Computed values

Formula & Space group & System & Method & Theoretical highest occupied to lowest unoccupied eigenvalue gap [eV] \\
\hline
Ba$_{2}$ScAuO$_{6}$ & Fm$\bar{3}$m & F at the O position, 1 out of 24 & DFT-PBEsol & 0.000 \\